First-principles data

PBEsol on HSE06 geometries run on hexagonal lanthana, Co_La center, charge -2, spin 1, about C1 symmetry, nucleus: La with 7 O at 2.37 to 2.71 Å and 1 Co at 3.10 Å, 3.1 Å from the atom with the most spin (remark: hardly checked against measurements for such a metal; the isotropic part lacks core polarization) finished: A_iso(¹³⁹La) = -3.40 MHz, lanthanum-139 axial hyperfine parameter b (with A∥ = a + 2b) = -0.52 MHz